First-principles data

- CoIrSi<sub>2</sub>V<sub>2</sub> in Pm, neutral vanadium-site vacancy (site 4 of 8), supercell of 48 atoms: N12 net spin moment of the cell 0.926 μB, largest spin moment on one atom 0.311 μB
- copper(I) dicyanamide in Cmcm, substitutional iridium on the copper site, Ir doping level: 16.7%: r²SCAN+D3(BJ) net spin moment of the cell 2 μB, largest spin moment on one atom 0.914 μB
- CsKIn2I4 in P2/m, neutral In vacancy (site 1 of 2), 32-atom cell: LDA (remark: doubtful) net spin moment of the cell 0.000 μB, largest spin moment on one atom 0.000 μB
- F<sub>6</sub>MgMnRb<sub>2</sub> in P4/mmm, neutral rubidium-site vacancy, supercell of 30 atoms: PBEsol (remark: not the ground state) net spin moment of the cell 14 μB, largest spin moment on one atom 4.122 μB
- lithium oxide in Pnma, substitutional phosphorus on the oxygen site, 1 of 16 replaced: SCAN net spin moment of the cell 1 μB, largest spin moment on one atom 0.329 μB
- Ga<sub>3</sub>InSeTe<sub>3</sub> in P3m1, substitutional bismuth on the selenium site, 1 of 4 replaced: CAM-B3LYP (remark: doubtful) net spin moment of the cell 0.500 μB, largest spin moment on one atom 0.172 μB
- Cd<sub>3</sub>Mg<sub>3</sub>S<sub>5</sub>Te in Cm, substitutional phosphorus on the sulfur site (site 3 of 5), 1 of 15 replaced: r2SCAN (remark: doubtful) net spin moment of the cell 0.000 μB, largest spin moment on one atom 0.177 μB
- Ba<sub>4</sub>SeTe<sub>3</sub> in Cmmm, substitutional phosphorus on the selenium site, 1 of 4 replaced: HSE06 net spin moment of the cell 1 μB, largest spin moment on one atom 0.713 μB
- O<sub>5</sub>TaV in Pnma, substitutional indium on the vanadium site, 1 of 4 replaced: r2SCAN net spin moment of the cell 2 μB, largest spin moment on one atom 0.609 μB
- silver gallium sulfide in Pna2<sub>1</sub>, substitutional antimony on the sulfur site (site 2 of 2), 1 of 16 replaced: optB88-vdW net spin moment of the cell 0.998 μB, largest spin moment on one atom 0.220 μB
- chalcopyrite silver indium telluride, substitutional titanium on the silver site, 1 of 8 replaced: r2SCAN (remark: doubtful: the moment doesn't fit the electron count, so bands are partly filled on this k-mesh) net spin moment of the cell 2.277 μB, largest spin moment on one atom 1.608 μB
- Ba<sub>4</sub>P<sub>2</sub>Pd in I-42d, substitutional iridium on the palladium site, 1 of 4 replaced: r²SCAN+rVV10 (remark: doubtful) net spin moment of the cell 0.000 μB, largest spin moment on one atom 0.000 μB
- K2NaTlI4 in P2/m, S substituting for I (next to 3 K, 2 Na and 1 Tl), 1 in 16: r2SCAN net spin moment of the cell 1 μB, largest spin moment on one atom 0.347 μB
- kesterite-type copper zinc germanium sulfide, substitutional titanium on the zinc site, 1 of 4 replaced: r²SCAN+D3(BJ)-ATM net spin moment of the cell 2 μB, largest spin moment on one atom 1.287 μB
- fluorite plutonium dioxide, substitutional fluorine on the oxygen site, 1 of 16 replaced: HSE06 net spin moment of the cell 33 μB, largest spin moment on one atom 3.842 μB
- 2H-gallium(II) sulfide, substitutional molybdenum on the sulfur site, 1 of 16 replaced: PBE0 net spin moment of the cell 4 μB, largest spin moment on one atom 3.225 μB